Calculated properties

AuCu(101) surface (I4_1/amd, tetragonal), d_slab = 10.3 Å | r2SCAN meta-GGA | WF: 4.7 eV
TiNb2(101) surface (I4/mmm, tetragonal), d_slab = 12.4 Å | DFT (PBEsol) | surface energy: 2.2 J m⁻²
ordered SrIn0.5Ga1.5S4 (P222, orthorhombic) | HSE06 hybrid DFT | heat of formation: -1.2 eV/atom
Al6P3AsSb2 (P3m1, trigonal), substitutional silicon on the aluminum site (Si_Al) (site 4 of 6), sublattice concentration 1/18 | DFT (PBEsol) (remark: doubtful) | ΔE_sub: 1.1 eV
Pd4Sn (Fdd2, orthorhombic), neutral palladium monovacancy (V_Pd) (12-fold site), palladium-rich, 30 atoms/cell | r2SCAN meta-GGA | defect formation enthalpy ΔHf: 0.9 eV
Pt5InGe (P4/mmm), Ag substituting for Pt (12-fold site), 1 in 20 | r2SCAN meta-GGA | cell parameter a: 4.010 Å | length of lattice vector c: 7.137 Å | average of the 12 shortest interatomic distances from the doping site: 2.866 Å | relative change in mean atomic volume: 0.306 %
Rh5Ga2Ge (Pbam), neutral Ga vacancy, 32-atom cell | HSE06 hybrid DFT | density of states within about 0.4 eV of the Fermi energy: 0.423 states/eV per atom
BaCa2Au2 (Cmc2_1, orthorhombic), neutral antisite calcium on the barium sublattice (Ca_Ba), periodic cell with 30 atoms | r2SCAN meta-GGA | average displacement of first-nearest-neighbor atoms away from the defect site: -0.046 Å | largest displacement magnitude among host-lattice atoms: 0.477 Å
Sr2IrPt3Ga4 (P-4m2, tetragonal), neutral antisite gallium on the platinum sublattice (Ga_Pt) (4-fold site), 30-atom cell, chemical potentials of the pure elements | r2SCAN meta-GGA | defect formation enthalpy ΔHf: 1.7 eV
La3Zn8GaIn3 (P-1), middle pair | r2SCAN+SOC (remark: doubtful: it includes the strain energy of another functional's geometry) | binding energy Eb of the defect pair (negative for attraction): 0.036 eV
CaTl2O4 (Cmcm, orthorhombic), substitutional barium on the calcium site (Ba_Ca), sublattice concentration 1/6 | r2SCAN+SOC (remark: doubtful: it includes the strain energy of another functional's geometry) | ΔE_sub: 0.9 eV
InSiS3, sheet | HSE06 hybrid DFT | ionisation energy: 6.9 eV
HfZr2Zn3(110) surface (P4/mmm, tetragonal), d_slab = 4.6 Å | DFT (PBEsol) | computed VBM–CBM gap: 0.0 eV
Cs2TiF6 (Fm-3m), (110) surface, 9.5 Å film | r2SCAN meta-GGA | E_vac − E_CBM: 3.4 eV
Sn2Ge9Si (P3m1), In substituting for Ge (site 7 of 9), 1 in 36 | r2SCAN+rVV10 (remark: doubtful) | total spin moment per cell: 0.000 μB | maximum atom-resolved spin moment: 0.000 μB
CrSb3Se4S4 (C2/m, monoclinic) | revTPSS | density of states within about 0.4 eV of the Fermi energy: 0.297 states/eV per atom | near-EF spin polarization: -1.64 % | maximum atom-resolved spin moment: 2.575 μB
Sc7NiI12 (R-3, rhombohedral), neutral antisite iodine on the scandium sublattice (I_Sc) (6-fold site), periodic cell with 40 atoms | r2SCAN meta-GGA | total spin moment per cell: 2 μB | maximum atom-resolved spin moment: 0.111 μB
In4Al2P2Sb3As (Pm, monoclinic) | r2SCAN meta-GGA | energy at which optical absorption first reaches 10 per micrometre: 1.971 eV | 589 nm reflectivity: 37.83 % | index of refraction at 589 nm: 4.083 | absorption index k at 589 nm: 0.655 | index of refraction at 193 nm: 0.998 | absorption index k at 193 nm: 2.356
beta-SrCN2 (R-3m), (10-10) surface, 6.8 Å film | DFT (PBEsol) | E_vac − E_CBM: 3.1 eV
Tl3AlGa2Se4Te2 (Cm, monoclinic) | HSE06+D3(BJ) | computed VBM–CBM gap: 0.3 eV
CoNiCu3Al5(110) surface (P4mm, tetragonal), d_slab = 8.2 Å | HSE06 hybrid DFT | magnetic moment: 0.1 μB/atom
MgSc3Pt2 (Pmc21), neutral Mg-on-Pt antisite (next to 4 Mg and 5 Sc), 24-atom cell | MS-PBEl | density of states within about 0.4 eV of the Fermi energy: 0.763 states/eV per atom
AuAl (I4/mcm, tetragonal) | HSE06 hybrid DFT | density of states within about 0.4 eV of the Fermi energy: 0.226 states/eV per atom
SrLaCo (Cmcm) | r2SCAN meta-GGA | heat of formation: 0.1 eV/atom